crystal & space group & system & functional & remark & emission linewidth at room temperature for hole capture by the +1 charge state [eV] \\
\hline
MgO & Fm-3m & interstitial Fe & DD-RSH-CAM & a lower state may be missing; this method missed its lab check on levels & 0.82 \\